DFT results

LAK on r2SCAN geometries predicts that a Ga atom (bonded to 4 O; 3.75 Å from the defect) at an O vacancy holding one H (charge +1; as H on metal; the missing O was bonded to 1 In and 2 Ga; nearest metals Ga at 1.6 Å, In at 2.1 Å, Ga at 2.1 Å, In at 3.5 Å and Ga at 3.7 Å) in amorphous InGaO_x (In/Ga = 1/1) (remark: such values missed their lab check; a learned potential made the glass; the sign means little, as η is near 1) has a ⁷¹Ga quadrupolar coupling constant C_Q of 17.0 MHz.
DFT-r2SCAN predicts that a Ga atom (with a share of the trapped electrons; neighbours O at 1.89, 1.89 and 1.94 Å; nearest metal Ga at 2.49 Å; 4.55 Å from the defect) at an O vacancy holding one H (charge -1; as H on metal; the missing O was bonded to 3 Ga; nearest metals Ga at 1.6 Å, Ga at 1.8 Å, Ga at 2.5 Å, Ga at 3.4 Å and Ga at 3.6 Å) in amorphous In-Ga oxide (In:Ga = 1:5) (remark: such values missed their lab check; a learned potential made the glass; metals trap two of the electrons, and in HSE06 such forms are almost never as stable as charge +1) has a ⁷¹Ga quadrupolar coupling constant C_Q of 15.7 MHz and a quadrupolar asymmetry parameter η_Q of 0.58.